First-principles data

Compound & System & Method & Remark & Lattice thermal conductivity κL at 300 K in the mass-only approximation for defect scattering [W m-1 K-1] \\
\hline
β-carborundum & P-for-Si substitution, q = +1, defect density 1×10²⁰ cm⁻³, without phonon-carrier scattering & PBEsol (partly with r²SCAN force constants) + T-matrix and Boltzmann transport & the same calculation in r2SCAN missed its lab check on dopants that give free carriers & 477 \\